Computed values

VWSi₂C₄ in P3m1, No. 156 was studied in RPA@r²SCAN, where its ΔHf equals 0.10 eV per atom.